DFT results

- Hf$_3$Nb$_2$C$_3$N$_2$ (No. 139), (110) surface, d$_{slab}$ = 9.0 Å: HSEsol work function 3.00 eV